Simulation summary

At the r2SCAN+U+rVV10 level, monoclinic V3IBr7 [#8] shows a spontaneous magnetization of 0.26 T.
According to DFT-r2SCAN, tetragonal Ti2OF5 [#139] has a spontaneous magnetization of 0.10 T and a degree of spin polarisation at the Fermi energy of 100 %.